First-principles data

a rocksalt zirconium nitride(0 0 1) slab (15.9 Å thin film) was studied in r2SCAN meta-GGA, where its average nearest-neighbor distance ⟨d_NN⟩ equals 2.259 Å, its distance between the top and bottom atomic planes of the slab equals 13.88 Å and its smallest interatomic separation equals 2.176 Å. a C54 titanium disilicide(0 1 0) slab (8.3 Å thin film) was studied in DFT (PBE), where its average nearest-neighbor distance ⟨d_NN⟩ equals 2.515 Å, its distance between the top and bottom atomic planes of the slab equals 7.161 Å and its smallest interatomic separation equals 2.501 Å. A freestanding sheet of STeW (#186) (3 monolayers) was studied in PBE+D3(BJ), where its average nearest-neighbor distance ⟨d_NN⟩ equals 2.524 Å, its vertical distance between the top and bottom atoms equals 16.34 Å and its mean layer spacing equals 6.467 Å. a Cr2O6V(0 0 1) slab (#136) (4.3 Å thin film) was studied in DFT (PBEsol), where its average nearest-neighbor distance ⟨d_NN⟩ equals 1.803 Å, its distance between the top and bottom atomic planes of the slab equals 2.812 Å and its smallest interatomic separation equals 1.784 Å. a Cu3NiRu(1 1 0) slab (#107) (3.6 Å thin film) was studied in DFT (PBEsol), where its average nearest-neighbor distance ⟨d_NN⟩ equals 2.391 Å, its distance between the top and bottom atomic planes of the slab equals 1.792 Å and its smallest interatomic separation equals 2.298 Å. a Cu2MgTi(1 1 0) slab (#123) (4.4 Å thin film) was studied in DFT (PBE), where its average nearest-neighbor distance ⟨d_NN⟩ equals 2.527 Å, its distance between the top and bottom atomic planes of the slab equals 2.608 Å and its smallest interatomic separation equals 2.448 Å. The (10-10) surface of HfSi (P63/mmc) (9.6 Å film) was studied in DFT (PBEsol), where its average nearest-neighbor distance ⟨d_NN⟩ equals 2.653 Å, its distance between the top and bottom atomic planes of the slab equals 8.244 Å and its smallest interatomic separation equals 2.643 Å. Within DFT (PBEsol), the (100) surface of Hf3Ge2 (P4/mbm) (10.6 Å film) is found to have an average nearest-neighbor distance ⟨d_NN⟩ of 2.680 Å, a distance between the top and bottom atomic planes of the slab of 9.205 Å and a smallest interatomic separation of 2.587 Å. A (111) thin film of Cd3Pd (thickness ≈ 7 Å, Al substituted for the outermost Cd) was studied in DFT (PBEsol), where its average nearest-neighbor distance ⟨d_NN⟩ equals 2.860 Å, its vertical distance between the top and bottom atoms equals 4.735 Å and its distance from a substituted site to the nearest host atom in the film equals 2.884 Å. Within r2SCAN meta-GGA, an AuCd-type IrMo(0 0 1) slab (4.8 Å thin film) is found to have an average nearest-neighbor distance ⟨d_NN⟩ of 2.651 Å, a distance between the top and bottom atomic planes of the slab of 2.869 Å and a smallest interatomic separation of 2.651 Å. Within DFT (PBEsol), the (010) surface of Al3P2As (Imm2) (5.9 Å film) is found to have an average nearest-neighbor distance ⟨d_NN⟩ of 2.360 Å, a distance between the top and bottom atomic planes of the slab of 4.288 Å and a smallest interatomic separation of 2.331 Å. Within DFT (PBE), the (100) surface of TiW2 (C2/m) (3.9 Å film) is found to have an average nearest-neighbor distance ⟨d_NN⟩ of 2.553 Å, a distance between the top and bottom atomic planes of the slab of 2.505 Å and a smallest interatomic separation of 2.358 Å. Within PBE+D3(BJ), a freestanding sheet of As4S3Se3 (#8) (1 ML) is found to have an average nearest-neighbor distance ⟨d_NN⟩ of 2.436 Å, a vertical distance between the top and bottom atoms of 5.693 Å, a cell length a of 3.656 Å and a b-axis length of 9.168 Å. Within PBE+D3(BJ), a sheet of Sn2S3Se (Pm) (2 layers) is found to have an average nearest-neighbor distance ⟨d_NN⟩ of 2.606 Å, a vertical distance between the top and bottom atoms of 9.066 Å and a mean layer spacing of 5.845 Å. an AlInNSb(11-20) slab (#156) (3.9 Å thin film) was studied in DFT (PBEsol), where its average nearest-neighbor distance ⟨d_NN⟩ equals 2.065 Å, its distance between the top and bottom atomic planes of the slab equals 3.289 Å and its smallest interatomic separation equals 1.787 Å. Within r2SCAN meta-GGA, the (100) surface of IrNiGaBi (Pmn21) (7.8 Å film) is found to have an average nearest-neighbor distance ⟨d_NN⟩ of 2.485 Å, a distance between the top and bottom atomic planes of the slab of 7.007 Å and a smallest interatomic separation of 2.401 Å. Within rev-vdW-DF2, a freestanding sheet of PbSe3Sn (#160) (1 ML) is found to have an average nearest-neighbor distance ⟨d_NN⟩ of 2.792 Å, a vertical distance between the top and bottom atoms of 7.255 Å and a cell length a of 3.993 Å. The (100) surface of D023 ZrAl3 (I4/mmm) (6.0 Å film) was studied in DFT (PBEsol), where its average nearest-neighbor distance ⟨d_NN⟩ equals 2.817 Å, its distance between the top and bottom atomic planes of the slab equals 4.183 Å and its smallest interatomic separation equals 2.783 Å. The (001) surface of SrI2 (Pnma) (17.0 Å film) was studied in DFT (PBE), where its average nearest-neighbor distance ⟨d_NN⟩ equals 3.256 Å, its distance between the top and bottom atomic planes of the slab equals 15.77 Å and its smallest interatomic separation equals 3.077 Å. an IrMn3(0001) slab (#194) (8.1 Å thin film) was studied in DFT (PBE) (remark: doubtful), where its average nearest-neighbor distance ⟨d_NN⟩ equals 2.376 Å, its distance between the top and bottom atomic planes of the slab equals 6.060 Å and its smallest interatomic separation equals 2.331 Å. Within DFT (PBEsol), a CsCl-type MnRh(1 1 0) slab (10.6 Å thin film) is found to have an average nearest-neighbor distance ⟨d_NN⟩ of 2.546 Å, a distance between the top and bottom atomic planes of the slab of 8.602 Å and a smallest interatomic separation of 2.483 Å. Within DFT (PBE), an InNi2Sb(1 0 0) slab (#31) (3.8 Å thin film) is found to have an average nearest-neighbor distance ⟨d_NN⟩ of 2.440 Å, a distance between the top and bottom atomic planes of the slab of 3.296 Å and a smallest interatomic separation of 2.360 Å. Within DFT (PBE), a Ge2SeSnTe2(0 1 0) slab (#156) (8.5 Å thin film) is found to have an average nearest-neighbor distance ⟨d_NN⟩ of 2.751 Å, a distance between the top and bottom atomic planes of the slab of 6.646 Å and a smallest interatomic separation of 2.562 Å. a rutile chromium dioxide(0 0 1) slab (7.3 Å thin film) was studied in DFT (PBE), where its average nearest-neighbor distance ⟨d_NN⟩ equals 1.783 Å, its distance between the top and bottom atomic planes of the slab equals 6.524 Å and its smallest interatomic separation equals 1.680 Å. Within DFT (PBEsol), a tetragonal silicon disulfide(1 1 0) slab (#122) (13.3 Å thin film) is found to have an average nearest-neighbor distance ⟨d_NN⟩ of 2.100 Å, a distance between the top and bottom atomic planes of the slab of 13.24 Å and a smallest interatomic separation of 1.947 Å. a Ge2Si4W3(1 0 0) slab (#12) (5.9 Å thin film) was studied in DFT-LDA, where its average nearest-neighbor distance ⟨d_NN⟩ equals 2.438 Å, its distance between the top and bottom atomic planes of the slab equals 5.354 Å and its smallest interatomic separation equals 2.359 Å. a N2VW(1 0 0) slab (#44) (5.6 Å thin film) was studied in r2SCAN meta-GGA, where its average nearest-neighbor distance ⟨d_NN⟩ equals 2.016 Å, its distance between the top and bottom atomic planes of the slab equals 4.028 Å and its smallest interatomic separation equals 1.962 Å. a Hg5SSe2Te2(11-20) slab (#160) (9.0 Å thin film) was studied in DFT (PBE), where its average nearest-neighbor distance ⟨d_NN⟩ equals 2.639 Å, its distance between the top and bottom atomic planes of the slab equals 7.752 Å and its smallest interatomic separation equals 2.495 Å. Within DFT (PBE), a chalcopyrite zinc germanium arsenide(1 1 0) slab (10.2 Å thin film) is found to have an average nearest-neighbor distance ⟨d_NN⟩ of 2.449 Å, a distance between the top and bottom atomic planes of the slab of 8.940 Å and a smallest interatomic separation of 2.369 Å. Within DFT (PBE), a SiVZr(1 0 0) slab (#129) (3.7 Å thin film) is found to have an average nearest-neighbor distance ⟨d_NN⟩ of 2.541 Å, a distance between the top and bottom atomic planes of the slab of 1.865 Å and a smallest interatomic separation of 2.471 Å. Within DFT (PBE), a (1 1 0)-oriented surface of tantalum pentoxide (Ta2O5) (#65) (14.9 Å thin film) is found to have an average nearest-neighbor distance ⟨d_NN⟩ of 1.922 Å, a distance between the top and bottom atomic planes of the slab of 13.26 Å and a smallest interatomic separation of 1.840 Å. Within r2SCAN meta-GGA, a C2HfZr(1 1 0) slab (#123) (9.4 Å thin film) is found to have an average nearest-neighbor distance ⟨d_NN⟩ of 2.281 Å, a distance between the top and bottom atomic planes of the slab of 7.008 Å and a smallest interatomic separation of 2.215 Å.